DFT results

orthorhombic AuCuSn2 intermetallic (Pnnm) by DFT-LDA => near-Fermi-level density of states (DOS, window half-width ≈ 0.2 eV) 0.337 states/eV per atom
trigonal molybdenum platinum telluride (MoPtTe4) (P-3m1) by DFT (PBEsol) (remark: doubtful) => near-Fermi-level density of states (DOS, window half-width ≈ 0.2 eV) 0.508 states/eV per atom
tetragonal hafnium chromium nitride (HfCr2N3) (I4/mmm) by DFT (r2SCAN) => near-Fermi-level density of states (DOS, window half-width ≈ 0.2 eV) 0.226 states/eV per atom, spin polarization around the Fermi energy 15.77 %, maximum atom-resolved spin moment 2.869 μB
tetragonal Zr2Ge2PI (P4mm) by rev-vdW-DF2 (remark: doubtful) => near-Fermi-level density of states (DOS, window half-width ≈ 0.2 eV) 0.220 states/eV per atom
monoclinic TaPtS2Se2 (C2/m) by DFT-LDA => near-Fermi-level density of states (DOS, window half-width ≈ 0.2 eV) 0.544 states/eV per atom
orthorhombic Ti3CN2 (Immm) by WC => near-Fermi-level density of states (DOS, window half-width ≈ 0.2 eV) 0.360 states/eV per atom
orthorhombic titanium vanadium silicide (TiVSi4) (Amm2) by MS2 => near-Fermi-level density of states (DOS, window half-width ≈ 0.2 eV) 0.457 states/eV per atom
tetragonal lanthanum copper titanium oxide (La2CuTiO6) (P4/mmm), at 6 GPa by DFT (PBE) => near-Fermi-level density of states (DOS, window half-width ≈ 0.2 eV) 0.166 states/eV per atom